First-principles data

chlorine substituting for nickel at the Σ9 (221)[1-10] symmetric tilt grain boundary in CsCl-type NiAl, A = 0.74 nm² per solute
functional: RPBE
remark: not checked against measurements
ΔE_seg for the lowest-energy segregation site, bulk NiAl substitutional reference (negative = attractive): -1.03 eV

Cu_Al at the NiAl(110)/α-quartz SiO2(0001) coincidence interface with O-terminated SiO2, Al-site substitutional solute 3.3 Å off the interface plane, 1 solute per 1.74 nm², 15:8 surface-cell ratio, 30° in-plane rotation, SiO2 under 2.9% and 0.8% strain
functional: r²SCAN
remark: not checked against measurements; an idealized interface, with no sites tried inside the SiO2; the partner has distorted
solute binding energy relative to a substitutional site in bulk NiAl, negative if bound: -0.03 eV

S substituting for Al at the coincidence interface of NiAl(110) with bcc Ta(110), Γ = 1/0.70 atoms/nm², 2:3 interface supercell, twisted by 0°, Ta lattice strained 0.1% and 0.1%
functional: r²SCAN
remark: not checked against measurements; an idealized interface, with no sites tried inside the Ta; the solute relaxes over 1 Å off that site
ΔE_seg for the lowest-energy segregation site, bulk NiAl substitutional reference (negative = attractive): -1.79 eV

Al occupying Ni sites at the coincidence-lattice interface of NiAl(110) against Si-terminated SiC(111) of the 3C polytype, substituting on the most open Ni site, one antisite atom per 1.16 nm², matched at 10:14 surface cells, rotated by 10.9°, SiC strained by 1.4% and -0.6%
functional: r²SCAN
remark: not checked against measurements; an idealized interface, with no sites tried inside the SiC
solute binding energy relative to a substitutional site in bulk NiAl, negative if bound: -0.59 eV